Computed values

- Ru-Zr-Pb compound Ru₂ZrPb (Fm3̄m, No. 225): r2SCAN magnetic moment per atom 0.00 μB per atom
- La4Sn3 (I-43d): r2SCAN magnetic moment per atom 0.00 μB per atom